Computed values

Task: estimate the r2SCAN+rVV10 result for a single Os adatom on clean TiN(100).
Answer: d_min(adatom–N) at the lowest-energy adsorption site 1.90 Å, vertical distance above the outermost atom of the clean surface, at the minimum-energy site 1.66 Å, Bader charge at the preferred adsorption site -0.58 e and unsigned Hirshfeld spin moment of the adatom in its ground-state adsorption site 0.00 Bohr magnetons

Task: estimate the r2SCAN+rVV10 result for a single Ni adatom on monolayer h-BN under 3% of biaxial tension.
Answer: d_min(adatom–N) at the lowest-energy adsorption site 1.83 Å, vertical distance above the outermost atom of the clean surface, at the minimum-energy site 1.75 Å, Bader charge at the preferred adsorption site 0.19 e and unsigned Hirshfeld spin moment of the adatom in its ground-state adsorption site 0.00 Bohr magnetons